Formula & Space group & System & Method & Surface energy [J/m2] \\
\hline
pyrite-type PdN2 & No. 205 & (110) slab & r²SCAN & 0.36 \\